Simulation summary

When Sc2RhSn in P4/mmm is calculated with r²SCAN, the absorption of a small sphere in water (400 to 700 nm) is 14 μm²/μm³ and the absorption of a small sphere in water (700 to 1350 nm) is 4.1 μm²/μm³.
We ran r²SCAN on orthorhombic Al₃V₄Ta in Pmmm, no. 47 and found that its field gradient Vzz (Ta) is -30.0 ×10²¹ V/m², its field gradient's asymmetry (Ta) is 0.45, its quadrupole coupling size (Ta) is 2300 MHz and its highest NQR line (Ta) is 483 MHz.
When monoclinic PaScTl₂Te₄ in P2/m, no. 10 is calculated with r²SCAN+rVV10, the net magnetic moment is 0.2 μB per atom.
When the 151Eu Mössbauer spectrum of tetragonal Ni₄Eu₂GeSi₃ in P4mm, no. 99 is calculated with r²SCAN, the mean isomer shift against EuF3 is -6.1 mm/s.